DFT results

SCAN predicts that monoclinic Ag3POSe3 (space group No. 8) (remark: doubtful: it includes the strain energy of another functional's geometry) has a formation energy of -0.4 eV atom⁻¹.
r2SCAN predicts that Mg6S2Se3Te (space group Pm) has a formation energy of -1.4 eV atom⁻¹.
MACE-MPA-0 (machine-learned potential) gives orthorhombic Si2CSn (space group No. 40) a formation energy of 0.3 eV atom⁻¹.
MACE-MPA-0 (machine-learned potential) predicts that tetragonal ZnAu4 (space group No. 139) has a formation energy of -0.1 eV atom⁻¹.
HSE06 gives orthorhombic InBSbAs (space group No. 25) (remark: doubtful: it includes the strain energy of another functional's geometry) a formation energy of 0.3 eV atom⁻¹.
MACE-MPA-0 (machine-learned potential) gives monoclinic Sc2GeTe4 (space group No. 12) a formation energy of -0.9 eV atom⁻¹.
r2SCAN predicts that post-aragonite SrCO3 (space group Pmmn) has a formation energy of -2.4 eV atom⁻¹. Experimentally, SrCO3 (strontianite, Pnma) has a formation enthalpy of -1218 kJ/mol (298 K).
SevenNet-0 (machine-learned potential) gives Ca3CoC4 (space group C2/m) (remark: doubtful: it relaxed to a cell whose proportions differ from the given one's by over 8%) a formation energy of -0.2 eV atom⁻¹.